{"compound": "clean InAs(110) slab", "system": "C atom (in C6H14N; bonded to H, N and 2 C; one of 2 alike) of the adsorbed product of the step SiH3(NiPr2) → SiH3* + NiPr2*, coverage 0.64 per nm²", "method": "r2SCAN on r2SCAN+rVV10 geometries", "remark": "the product may have lower forms", "net Bader charge of the carbon atom in the ground state [e]": 0.42, "Bader charge of C with the core hole (hole charge included) [e]": -0.70, "Bader electrons gained by the adsorbate upon core-hole creation (overestimates the charge transfer)": 0.21}
{"compound": "TiO₂(001) (anatase, hydroxylated, terminal OH at 4.7 nm⁻²)", "system": "C atom (bonded to H and 2 N) of intact adsorbed imidazole, coverage 0.78 per nm²", "method": "r2SCAN on r2SCAN+rVV10 geometries", "remark": "the real surface's full reconstruction is left out", "net Bader charge of the carbon atom in the ground state [e]": 1.07, "Bader charge of C with the core hole (hole charge included) [e]": -0.19, "Bader electrons gained by the adsorbate upon core-hole creation (overestimates the charge transfer)": 0.14}
{"compound": "hydroxylated α-Al2O3(0001), with 15.3 bridging OH per nm²", "system": "C atom (in a molecule with no bond to the surface; bonded to 2 C and 2 Co) of intact adsorbed dicobalt hexacarbonyl tert-butylacetylene, coverage 0.73 per nm²", "method": "r2SCAN on r2SCAN+rVV10 geometries", "net Bader charge of the carbon atom in the ground state [e]": -0.23, "Bader charge of C with the core hole (hole charge included) [e]": -1.22, "Bader electrons gained by the adsorbate upon core-hole creation (overestimates the charge transfer)": 0.07}
{"compound": "dehydrated a-SiO₂ surface carrying free OH groups (1.4 per nm²) alongside strained, exposed Si atoms", "system": "C atom (bonded to 2 H, C and Al; one of 3 alike) of intact adsorbed AlEt3, coverage 0.69 per nm²", "method": "r2SCAN on r2SCAN+rVV10 geometries", "remark": "one small patch, and a learned potential made the glass; the surface is metastable, as it has a lower form; at best metastable, as a reacted form is lower", "net Bader charge of the carbon atom in the ground state [e]": -0.64, "Bader charge of C with the core hole (hole charge included) [e]": -1.28, "Bader electrons gained by the adsorbate upon core-hole creation (overestimates the charge transfer)": 0.06, "max–min spread in initial-state C 1s chemical shifts among like atoms [eV]": 0.38}
{"compound": "bare m-HfO₂(1̄11) surface", "system": "C atom (in CF; bonded to F, and to O and Hf of the surface) of reacted CF2 (split into CF (on Hf and O) and F (on Hf)), coverage 0.76 per nm²", "method": "r2SCAN on r2SCAN+rVV10 geometries", "remark": "other products may be lower; less sure, as electrons probably drifted into a level that the hole pulls down", "Bader charge of C with the core hole (hole charge included) [e]": 0.62, "Bader electrons gained by the adsorbate upon core-hole creation (overestimates the charge transfer)": 1.18}
{"compound": "p(2×2) asymmetric-dimer reconstruction of clean Ge(100)", "system": "C atom (bonded to 2 H, C and Ga; C-C 1.53 Å, C-Ga 1.98 Å; one of 2 alike) of intact adsorbed GaEt3, coverage 0.78 per nm²", "method": "r2SCAN on r2SCAN+rVV10 geometries", "remark": "at best metastable, as a reacted form is lower", "net Bader charge of the carbon atom in the ground state [e]": -0.23, "Bader charge of C with the core hole (hole charge included) [e]": -1.14, "Bader electrons gained by the adsorbate upon core-hole creation (overestimates the charge transfer)": 0.28, "max–min spread in initial-state C 1s chemical shifts among like atoms [eV]": 0.19}
{"compound": "bare (0001) β-Si₃N₄", "system": "C atom (bonded to 3 C) of intact adsorbed Pt(MeCp)Me3, coverage 0.67 per nm²", "method": "r2SCAN on r2SCAN+rVV10 geometries", "remark": "the surface is metastable, as it has a lower form; partly dissociated, with a bond stretched by over 18%; at best metastable, as a reacted form is lower", "net Bader charge of the carbon atom in the ground state [e]": -0.07, "Bader charge of C with the core hole (hole charge included) [e]": -1.21, "Bader electrons gained by the adsorbate upon core-hole creation (overestimates the charge transfer)": 0.20}
{"compound": "hydroxylated (0001) surface of hexagonal La₂O₃ with 10.0 OH groups per nm²", "system": "C atom (in C9H24N3Zr; bonded to 3 H and C; one of 3 alike) of the adsorbed product of the step O-H* + Zr(NEtMe)4 → O-Zr(NEtMe)3* + HNEtMe, coverage 0.83 per nm²", "method": "r2SCAN on r2SCAN+rVV10 geometries", "remark": "one of several forms of this termination; the surface is metastable, as it has a lower form; the product may have lower forms; a little less sure, as it converged slowly", "Bader charge of C with the core hole (hole charge included) [e]": -1.07, "Bader electrons gained by the adsorbate upon core-hole creation (overestimates the charge transfer)": 0.13}
{"compound": "adsorbate-free Al(111)", "system": "C atom (in C12H10Co2O6; bonded to C, O and Co, and to Al of the surface; one of 2 alike) of reacted dicobalt hexacarbonyl tert-butylacetylene (rearranged), coverage 0.91 per nm²", "method": "r2SCAN on r2SCAN+rVV10 geometries", "remark": "other products may be lower", "net Bader charge of the carbon atom in the ground state [e]": 0.04, "Bader charge of C with the core hole (hole charge included) [e]": -0.82, "Bader electrons gained by the adsorbate upon core-hole creation (overestimates the charge transfer)": 0.70}
{"compound": "adsorbate-free Mo(110)", "system": "C atom (bonded to H and 2 C, and to 2 Mo of the surface; one of 3 alike) of intact adsorbed HfCp(NMe2)3, coverage 0.89 per nm²", "method": "r2SCAN on r2SCAN+rVV10 geometries", "remark": "partly dissociated, with a bond stretched by over 18%", "net Bader charge of the carbon atom in the ground state [e]": -0.28, "Bader charge of C with the core hole (hole charge included) [e]": -1.18, "Bader electrons gained by the adsorbate upon core-hole creation (overestimates the charge transfer)": 0.87, "max–min spread in initial-state C 1s chemical shifts among like atoms [eV]": 0.10}
{"compound": "m-zirconium oxide", "system": "Mg_{Zr}-C_{O}, charge -2, on the O site with 3 Zr at 2.05 to 2.16 Å, atom: C with 1 O at 1.54 Å and 3 Zr at 2.17 to 2.34 Å, part of the defect", "method": "r2SCAN meta-GGA", "net Bader charge on C in the ground state [e]": -0.89}
{"compound": "hydroxyl-terminated wurtzite ZnO(0001) with bridging OH at a surface density of 5.6 nm⁻²", "system": "C atom (bonded to 3 H and C; one of 2 alike) of intact adsorbed iPrOH, coverage 0.92 per nm²", "method": "r2SCAN on r2SCAN+rVV10 geometries", "remark": "the slab has an unscreened polarization field; at best metastable, as a reacted form is lower; a bond of the surface opens", "net Bader charge of the carbon atom in the ground state [e]": 0.00, "Bader charge of C with the core hole (hole charge included) [e]": -1.09, "Bader electrons gained by the adsorbate upon core-hole creation (overestimates the charge transfer)": 0.11}
{"compound": "AlN(0001) with a 3:4 ratio of adsorbed F to top-layer Al", "system": "C atom (bonded to 3 H and O) of intact adsorbed MeOH, coverage 1.00 per nm²", "method": "r2SCAN on r2SCAN+rVV10 geometries", "remark": "the slab has an unscreened polarization field; a bond of the surface opens", "net Bader charge of the carbon atom in the ground state [e]": 0.40, "Bader charge of C with the core hole (hole charge included) [e]": -0.59, "Bader electrons gained by the adsorbate upon core-hole creation (overestimates the charge transfer)": 0.12}
{"compound": "4H-silicon carbide", "space_group": "P6₃mc", "system": "P_{Si}-Al_{Si}, 4H polytype, charge 0, on the Si site with 4 C at 1.88 to 1.89 Å, atom: C with 1 P at 1.77 Å, 2 Si at 1.88 to 1.89 Å and 1 Al at 2.01 Å, 1.8 Å from the defect", "method": "r2SCAN meta-GGA", "net Bader charge on C in the ground state [e]": -2.55, "defect-induced change in the Bader charge on carbon [e]": 0.18}
{"compound": "bare Co(0001)", "system": "C atom (bonded to 3 H and C; 3.4 Å above the adsorbate-free surface's top heavy atom) of intact adsorbed AlEt3, coverage 1.19 per nm²", "method": "r2SCAN on r2SCAN+rVV10 geometries", "remark": "partly dissociated, with a bond stretched by over 18%; at best metastable, as a reacted form is lower", "net Bader charge of the carbon atom in the ground state [e]": 0.04, "Bader charge of C with the core hole (hole charge included) [e]": -1.07, "Bader electrons gained by the adsorbate upon core-hole creation (overestimates the charge transfer)": 0.52}
{"compound": "amorphous Si₂N₂O surface bearing 1.7 NH₂, 3.4 OH and 3.4 NH nm⁻²", "system": "C atom (bonded to 3 F and C; one of 2 alike) of intact adsorbed hexafluoroacetylacetone (enol), coverage 0.85 per nm²", "method": "r2SCAN on r2SCAN+rVV10 geometries", "remark": "one small patch, and a learned potential made the glass; the surface is metastable, as it has a lower form; at best metastable, as a reacted form is lower", "net Bader charge of the carbon atom in the ground state [e]": 1.81, "Bader charge of C with the core hole (hole charge included) [e]": 0.85, "Bader electrons gained by the adsorbate upon core-hole creation (overestimates the charge transfer)": 0.13, "max–min spread in initial-state C 1s chemical shifts among like atoms [eV]": 0.10}
{"compound": "H-covered Ru(0001) (θ = 1 ML, fcc sites)", "system": "C atom (in a molecule with no bond to the surface; bonded to N and 2 C; C-N 1.38 Å, C-C 1.40 to 1.41 Å) of intact adsorbed benzotriazole, coverage 0.99 per nm²", "method": "r2SCAN on r2SCAN+rVV10 geometries", "remark": "a charge-transfer final state, so the main line may lie higher", "Bader charge of C with the core hole (hole charge included) [e]": -0.84, "Bader electrons gained by the adsorbate upon core-hole creation (overestimates the charge transfer)": 0.45}
{"compound": "bare Ti(0001)", "system": "C atom (in C3H7Si; bonded to 3 H and Si) of reacted SiMe3Cl (split into C3H7Si (on Ti), 2 × H (on Ti) and Cl (on Ti)), coverage 0.84 per nm²", "method": "r2SCAN on r2SCAN+rVV10 geometries", "remark": "other products may be lower", "net Bader charge of the carbon atom in the ground state [e]": -0.73, "Bader charge of C with the core hole (hole charge included) [e]": -1.38, "Bader electrons gained by the adsorbate upon core-hole creation (overestimates the charge transfer)": 0.65}
{"compound": "NbSi2", "space_group": "P6222", "system": "C migration by the interstitial mechanism, at the highest saddle for diffusion in three dimensions, C next to 2 Si and 1 Nb", "method": "r2SCAN meta-GGA", "partial charge on carbon from Bader analysis [e]": -2.15, "V_Bader(C) [Å^3]": 12.1}
{"compound": "TiSi₂(001) (Strukturbericht C54, clean surface)", "system": "C atom (in C5H5; bonded to H and 2 C, and to Ti of the surface; one of 5 alike) of reacted HfCp(NMe2)3 (split into C6H18HfN3 (on Si and Ti) and C5H5 (on Ti)), coverage 0.64 per nm²", "method": "r2SCAN on r2SCAN+rVV10 geometries", "remark": "the thin slab distorts; the surface is metastable, as it has a lower form; other products may be lower", "net Bader charge of the carbon atom in the ground state [e]": -0.18, "Bader charge of C with the core hole (hole charge included) [e]": -1.31, "Bader electrons gained by the adsorbate upon core-hole creation (overestimates the charge transfer)": 0.74, "max–min spread in initial-state C 1s chemical shifts among like atoms [eV]": 0.17}
{"compound": "adsorbate-free Cu(111)", "system": "C atom (in CH3; bonded to 3 H, and to 3 Cu of the surface) of the adsorbed product of the step Pt(MeCp)Me3 → Pt(MeCp)Me2* + Me*, coverage 1.14 per nm²", "method": "r2SCAN on r2SCAN+rVV10 geometries", "remark": "the product may have lower forms", "net Bader charge of the carbon atom in the ground state [e]": -0.43, "Bader charge of C with the core hole (hole charge included) [e]": -1.21, "Bader electrons gained by the adsorbate upon core-hole creation (overestimates the charge transfer)": 0.68}
{"compound": "clean, distorted cubic TaN(100) surface", "system": "C atom (bonded to 3 H and C) of intact adsorbed Pt(MeCp)Me3, coverage 0.65 per nm²", "method": "r2SCAN on r2SCAN+rVV10 geometries", "remark": "the thin slab distorts; the surface is metastable, as it has a lower form; partly dissociated, with a bond stretched by over 18%", "net Bader charge of the carbon atom in the ground state [e]": 0.02}
{"compound": "OH/H-terminated Si₀.₅Ge₀.₅(100) (OH on Si and H on Ge of each dimer, alternating sides along the row)", "system": "C atom (in CO; bonded to O, and to Si and Ge of the surface) of reacted CO (inserted into a surface Ge-Si bond), coverage 0.82 per nm²", "method": "r2SCAN on r2SCAN+rVV10 geometries", "remark": "one random arrangement of the alloy; other products may be lower; less sure, as electrons probably drifted into a level that the hole pulls down", "Bader charge of C with the core hole (hole charge included) [e]": -0.46, "Bader electrons gained by the adsorbate upon core-hole creation (overestimates the charge transfer)": 0.91}
{"compound": "silicon (100) surface (2×1) whose dimers each carry one hydrogen atom and one NH₂ group, with all the groups on the same side of the row", "system": "C atom (in C5H2F6O2; bonded to O and 2 C, and to Si of the surface) of reacted hexafluoroacetylacetone (enol) (inserted into a surface Si-Si bond), coverage 0.85 per nm²", "method": "r2SCAN on r2SCAN+rVV10 geometries", "remark": "other products may be lower", "net Bader charge of the carbon atom in the ground state [e]": 0.03, "Bader charge of C with the core hole (hole charge included) [e]": -0.69, "Bader electrons gained by the adsorbate upon core-hole creation (overestimates the charge transfer)": 0.33}